First-principles data

formula & symmetry & functional & result \\
\hline
VRu2P & Cmcm & DFT (r2SCAN) & resistivity–mean free path product along the worst axis 40.9 ×10⁻¹⁶ Ω m² \\
RaMgBiH & P3m1 & r²SCAN+rVV10 & calculated band gap E_g 1.89 eV \\
MgV₃I₈ & C2/m & r²SCAN+U+rVV10 shifted to the HSE06 gap & photon energy hν at the 1 per micron onset of direct absorption 3.88 eV; calculated absorption onset relative to the band gap 0.19 eV; photon energy hν at the 10 per micron onset of direct absorption 4.79 eV; α at 589 nm (direct transitions only) 0.00 per μm; ideal solar cell efficiency for a 0.5 μm thick absorber with direct absorption only 0.1 % \\
Cs2U2O5F2 & C2/m & r²SCAN+U shifted to the HSE06 gap & index of refraction along b at a wavelength of 589 nm 1.79; refractive index at 589 nm for light polarized nearly perpendicular to the ab plane 1.82; refractive index for 589 nm light polarised at an angle of 6° to the a-axis 1.86 \\
MgCuAu₃ & C2/c & DFT (r2SCAN) & absorption cross section per unit volume of a small sphere in water from 400 to 700 nm 26 μm²/μm³; absorption cross section per unit volume of a small sphere in water from 700 to 1350 nm 1.7 μm²/μm³ \\
Zr₄CoC₂ & Cmcm & DFT (r2SCAN) & first-neighbor distance r(Zr–C) 2.29 Å; first-neighbor distance r(Zr–Co) 2.54 Å \\
Y₂Ni₃Ru & R3̄m & DFT (r2SCAN) & reflectivity for light of wavelength 450 nm 55 %; reflectivity for light of wavelength 550 nm 58 %; reflectivity for light of wavelength 633 nm 60 %; reflectivity for light of wavelength 650 nm 60 % \\
CuZn₂WO₆ & P1 & r²SCAN shifted to the HSE06 gap & photon energy hν at the 1 per micron onset of direct absorption 3.57 eV; calculated absorption onset relative to the band gap 0.11 eV; photon energy hν at the 10 per micron onset of direct absorption 3.59 eV; α at 589 nm (direct transitions only) 0.00 per μm; ideal solar cell efficiency for a 0.5 μm thick absorber with direct absorption only 0.7 % \\
Rh₅CuAl₄ & P4/mmm & DFT (r2SCAN) & number of electrons in occupied 4d states per Rh atom 8.5; E_F-referenced center of mass of the occupied Rh 4d partial DOS -2.99 eV; number of electrons in occupied 3d states per Cu atom 9.7; E_F-referenced center of mass of the occupied Cu 3d partial DOS -2.21 eV; number of electrons in occupied 3p states per Al atom 2.0; E_F-referenced center of mass of the occupied Al 3p partial DOS -4.42 eV \\
BaIn₃Sn & Imm2 & DFT (r2SCAN) & Drude plasma frequency 4.51 eV; root mean square (RMS) electron velocity on the Fermi surface 9.95 ×10⁵ m/s; ρλ 25.5 ×10⁻¹⁶ Ω m²; lowest plasma frequency ω_p 1.69 eV; highest plasma frequency ω_p in any direction 6.00 eV; resistivity–mean free path product along the best axis 15.0 ×10⁻¹⁶ Ω m² \\
BaRh₆Ge₃Si & P6̄m2 & DFT (r2SCAN) & magnitude of the Ge quadrupole coupling constant 39.1 MHz; max. NQR freq. (Ge) 6.51 MHz; principal component of the electric field gradient at the silicon site 0.69 ×10²¹ V/m²; Si quadrupolar asymmetry parameter η_Q 0.00 \\
MoRu₄Al₃ & P4/mmm & DFT (r2SCAN) & cell volume per atom 13.6 Å³ per atom \\